Calculated properties

formula & system & functional & remark & Bader charge of the attacked Ta [e] & Bader charge of the leaving O [e] & Bader charge of the molecule's attacking H [e] & Bader charge of the transferred H [e] \\
\hline
Ta2O5 with an amorphous structure & reaction Ta-O + H2 → Ta-H + H-O of one molecule with one Ta-O bond, at one 1.95 Å bond picked as typical, with the attacked Ta bonded to 6 O, and the leaving O to 2 Ta at an angle of 145° to the bond, at the transition state & r2SCAN+rVV10 & a learned potential made the glass; other bonds change too; reducing the cations instead may be far more favourable; the attacked bond doesn't fully break; a higher saddle may lie on the way; the search may have missed a lower form & 2.92 & -1.23 & -0.41 & 0.65 \\